{"compound": "Sr2FeSnO6", "space_group": "P4/mmm", "method": "r²SCAN+U", "current spin polarization [%]": 100}